r2SCAN molecular dynamics run on reconstructed amorphous Si₃N₄ with NH₂ and NH, plus 0.9 HCl per nm², recoil ejection of Cl from the surface, kick along the outward normal to the Cl atom, which has 1 Cl-Si bond to the surface and lies 0.42 Å below the highest atom, 1.16 nm² cell at 0 K, one trajectory after a recoil of 6.127 eV (remark: the fragment may still share charge with the slab where its flight was stopped; a learned potential made the glass) finished: maximum attractive force on the departing Cl atom = 2.55 eV/Å, Cl height change z − z0 at the peak restoring force = 0.57 Å, polar ejection angle θ as the Cl clears the surface = 8 deg, lateral KE of the ejected Cl as it comes clear = 0.04 eV, Ek(slab) when the Cl gets clear of the surface = 0.14 eV, maximum displacement magnitude among slab atoms when the Cl recoil has just cleared the surface = 0.37 Å
r2SCAN molecular dynamics run on OH-terminated a-Al₂O₃, reconstructed, then dosed with HCl at 3.6 nm⁻², recoil ejection of Cl from the surface, kick along the outward normal to the Cl atom, which has no covalent bonds to the surface and is outermost, 1.11 nm² cell at 0 K, one trajectory after a recoil of 6.957 eV (remark: a learned potential made the glass) finished: maximum attractive force on the departing Cl atom = 1.37 eV/Å, Cl height change z − z0 at the peak restoring force = 1.22 Å, polar ejection angle θ as the Cl clears the surface = 18 deg, lateral KE of the ejected Cl as it comes clear = 0.25 eV, Ek(slab) when the Cl gets clear of the surface = 0.20 eV, maximum displacement magnitude among slab atoms when the Cl recoil has just cleared the surface = 1.09 Å
r2SCAN molecular dynamics run on aminated monoclinic HfO2(001), with 3.8 bridging NH2 and 3.8 bridging OH per nm², then modified (added HCl: 0.9 per nm²), recoil ejection of Cl from the surface, kick along the outward normal to the Cl atom, which has 1 Cl-Hf bond to the surface and lies 0.25 Å below the highest atom, 1.06 nm² cell at 0 K, one trajectory after a recoil of 6.103 eV finished: maximum attractive force on the departing Cl atom = 1.35 eV/Å, Cl height change z − z0 at the peak restoring force = 0.75 Å, polar ejection angle θ as the Cl clears the surface = 5 deg, lateral KE of the ejected Cl as it comes clear = 0.03 eV, Ek(slab) when the Cl gets clear of the surface = 0.16 eV, maximum displacement magnitude among slab atoms when the Cl recoil has just cleared the surface = 0.28 Å